Simulation summary

In the lab, CoMn2O4 (spinel) shows a saturation moment per atom of 0.014 μB (4 K). WC predicts that CoMn2O4 (cobalt manganite) (Fd-3m, cubic) (remark: not the ground state) has a net magnetic moment of 1.00 μB/atom.
DFT-LDA predicts that ordered AlP0.25As0.75 (P3m1, trigonal) (remark: doubtful: it includes the strain energy of another functional's geometry) has a formation energy of -0.48 eV/atom.